DFT results

r²SCAN+rVV10 predicts that the reaction Ga(C2H5)3(g) + H* → Ga(C2H5)2* + C2H6(g) (exchange with a surface group; the molecule's C atom bonds to the surface group's H atom, and the rest of the molecule stays on the surface) at a surface N atom on H-terminated AlN(000-1) (3/4 ML H, 1.00 nm² supercell) has a net charge of the reacting N atom from Bader analysis of the transition state of -2.30 e, a net charge of the reacting H atom from Bader analysis of the transition state of 0.33 e, a net charge of the reacting Ga atom from Bader analysis of the transition state of 1.38 e and a net charge of the reacting C atom from Bader analysis of the transition state of -0.35 e. HSE06//r²SCAN+rVV10 gives the reaction HBr(g) → HBr(surface, split or whole) on α-Al2O3(0001) (initially bare) at a coverage of 0.7 HBr/nm² (periodic surface cell, 1.37 nm² in area) (remark: not checked against measurements) a mean differential reaction energy over the range from zero to this coverage of -2.03 eV. scalar-relativistic r²SCAN predicts that an isolated system of one neutral magnesium atom and one neutral lead atom (different orbitals for different spins, lowest state found) has a mean-square total spin ⟨S²⟩ at a distance of 2 Å of 2.11, a mean-square total spin ⟨S²⟩ at a distance of 2.2 Å of 2.13, a mean-square total spin ⟨S²⟩ at a distance of 2.4 Å of 2.14 and a mean-square total spin ⟨S²⟩ at a distance of 2.6 Å of 2.14. r²SCAN predicts that the I₂ fault on (0001) in hcp Ru0.917Al0.083 solid solution with random site occupancy (neglecting segregation) (remark: this method missed its lab check) has a stacking fault energy of 450 mJ/m². r²SCAN gives a Ga atom (bonded to 4 O; 3.81 Å from the defect) at an O vacancy (charge 0; the missing O was bonded to 3 Ga; nearest metals Ga at 1.5 Å, Ga at 1.6 Å, Ga at 2.3 Å, In at 3.1 Å and Ga at 3.4 Å) in amorphous In-Ga oxide (In:Ga = 1:5) (remark: such values missed their lab check; a learned potential made the glass) a quadrupole interaction constant C_Q of the ⁷¹Ga nucleus of -21.8 MHz and an asymmetry parameter η of the electric field gradient tensor of 0.41. r²SCAN+rVV10 predicts that BN (P63/mmc) (layered hexagonal structure, in tension along [0001], other stresses relaxed) (remark: this method missed its lab check) has an ideal strength in tension (first peak of the true stress vs. strain curve) of 2.20 GPa and a ratio of theoretical strength to Young's modulus (σth/E) of 0.059. r²SCAN+rVV10 gives the TiN/Ga0.67Sc0.33N/TiN stack in short circuit ((0001)-oriented wurtzite film, N-terminated (111) electrodes) (8 cation layers thick, ordered alloy with zigzag minority-cation chains, rocksalt TiN strained to match the film, abrupt interfaces, single domain, layers numbered from the interface the polarization points away from) (remark: not checked against measurements) a layer-projected DOS at the Fermi energy, cation layer 1 of 0.017 per eV per cation, a layer-projected DOS at the Fermi energy, cation layer 2 of 0.0027 per eV per cation, a layer-projected DOS at the Fermi energy, cation layer 3 of 0.00060 per eV per cation, a layer-projected DOS at the Fermi energy, cation layer 4 of 0.00015 per eV per cation, a layer-projected DOS at the Fermi energy, cation layer 5 of 9.7e-05 per eV per cation and a layer-projected DOS at the Fermi energy, cation layer 6 of 0.00042 per eV per cation. r²SCAN with semicore states predicts that an O atom (bonded to 1 In, 1 Ga and 2 Zn at 2.01 to 2.21 Å) in non-crystalline In–Ga–Zn oxide with [In]:[Ga]:[Zn] = 1:3:2 (melt-quench model no. 4, without defects) (remark: such values missed their lab check; a learned potential made the glass) has a ¹⁷O quadrupolar coupling constant C_Q of -2.43 MHz. r²SCAN+rVV10 predicts that rutile-type TiO2 with 1 substitutional Ba on the Ti sublattice and 1 vacancy on the O sublattice per 12-formula-unit cell (space group P1, lowest-energy configuration sampled, fully relaxed at zero pressure, a ≤ b in the parent rutile frame) (remark: this method missed its lab check; the rutile cell is probably only metastable; the rutile cell is partly reconstructed; the rutile cell can't hold a distortion that may lower it; the cell is polar, so this may be a frozen ferroelectric's response; undoped rutile TiO2 comes out much too soft) has an a-axis soft-mode frequency of 168 cm-1, a soft-mode frequency ωs in the b direction of 168 cm-1, a soft-mode frequency along the c axis of 105 cm-1, a fraction of the a-axis ionic permittivity due to the soft mode of 0.17, a b-axis soft-mode contribution normalized to the b-axis ionic dielectric constant of 0.15 and a soft-mode fraction of the ionic dielectric constant along c of 0.16. r²SCAN+rVV10 predicts that the reaction Si3H8(g) + H* → SiH3* + Si2H6(g) (exchange with a surface group; the molecule's Si atom gives one of its own H atoms to the leaving group, and takes the surface's) at a surface Ge atom on H-covered Ge(001)-2×1 (2.56 nm² cell) has a zero-point energy correction to the activation energy from the adsorbed state of -0.05 eV, a ZPE correction to the apparent activation barrier, measured from the separated reactants of -0.02 eV, a ΔZPE_ads before reaction of 0.04 eV and a zero-point energy correction to the reaction energy from the separated reactants to the separated products of 0.01 eV. r²SCAN+rVV10 predicts that the reaction Si2Cl6 → SiCl3* + SiCl3* (dissociative adsorption; SiCl3 = trichlorosilyl) on bare β-Si3N4(0001) (simulation box cross-sectional area: 1.50 nm2) (remark: this method missed its lab check on barriers) has an energy barrier relative to the adsorbed reactants of 1.79 eV and a saddle-point energy relative to the reactant asymptote of -1.83 eV. harmonic transition-state theory on RPBE//rev-vdW-DF2 gives CCCC* dissociation to CCC* and C* over Si-terminated tetragonal MoSi2 (112) a log10 k_fwd (s⁻¹) at 200 °C of -3.8, a log10 k_fwd (s⁻¹) at 300 °C of -0.7 and a log10 k_fwd (s⁻¹) at 400 °C of 1.5. a collision-limit estimate on ωB97M-V//PBE0-D3(BJ) gives the gas-phase reaction YCl2(hmds) → YCl2 + hmds (hmds: bis(trimethylsilyl)amido) (remark: not checked against measurements) a log10 k∞ (s⁻¹), upper bound, 200 °C of -34.4, a log10 k∞ (s⁻¹), upper bound, 300 °C of -24.7 and a log10 k∞ (s⁻¹), upper bound, 400 °C of -17.8. r²SCAN predicts that a Ga atom (bonded to 6 O; 3.72 Å from the defect) at an O vacancy holding one H (charge -1; as H on metal; the missing O was bonded to 1 In and 2 Ga; nearest metals In at 1.5 Å, Ga at 1.7 Å, Ga at 2.7 Å, Ga at 3.5 Å and In at 3.7 Å) in a-InGaO (In:Ga = 1:1) (remark: such values missed their lab check; a learned potential made the glass; metals trap two of the electrons, and in HSE06 such forms are almost never as stable as charge +1) has a quadrupole interaction constant C_Q of the ⁷¹Ga nucleus of -17.4 MHz and an asymmetry parameter η of the electric field gradient tensor of 0.58. HSE06 gives H_i in zircon-type ZrSiO4 (most favourable atomic arrangement for each defect charge) (remark: not checked against measurements) a relaxation volume in charge state +1 with the Fermi level at the valence band maximum of 1.9 Å³, a relaxation volume in charge state +1 with the Fermi level at the conduction band minimum of 6.3 Å³, a biaxial strain coefficient of the formation energy ((001) plane, tensile strain positive) in charge state +1, Fermi energy at the valence-band maximum of -35 meV/%, a lowest slope of formation energy vs. tensile strain among defect orientations, uniaxial stress along [100], charge +1, Fermi level at the valence band maximum of -50 meV/% and a max. dE_f/dε over orientations (uniaxial stress ∥ [100], tensile ε > 0, q = +1, EF = E_VBM) of 16 meV/%. r²SCAN+rVV10//rev-vdW-DF2 gives the (1 1 0) ZrAl3 surface (I4/mmm, No. 139) (outer planes as cut: Al2Zr2/Al4/Al2Zr2/Al4 at depths of 0.0/1.4/2.8/4.3 Å, axes: 4.0 × 4.0 × 17.3 Å) (remark: not checked against measurements) a work function Φ of 4.0 eV. Experiment gives ZrAl3 (phase not stated) a work function of 3.31 eV (1400 K, approximate).